DFT results

* Ba₃OSn (space group No. 74), neutral V_Ba (12-fold site), 30-atom host supercell, chemical potentials taken from the elemental phases: MS-B86bl (remark: doubtful: it includes the strain energy of another functional's geometry) defect formation energy 1.53 eV